DFT results

HSE06 gives copper metavanadate [P-1] (-2% [001] uniaxial strain) (remark: doubtful) a hole mass (harmonic mean over directions) of 2.798 m_e.